{"formula": "Al7AsSb6", "sg": "I-4m2", "xc": "r²SCAN", "crystallographic density Dx [g/cm3]": 4.144, "average nearest-neighbour interatomic distance [Å]": 2.636, "unit-cell parameter a [Å]": 4.322, "c-axis lattice parameter [Å]": 42.67, "Al-site bond length averaged over the 4 nearest neighbours [Å]": 2.645}
{"formula": "MoRu8", "sg": "I4/mmm", "xc": "MACE-MPA-0 (machine-learned potential)", "formation energy per atom [eV per atom]": 0.09}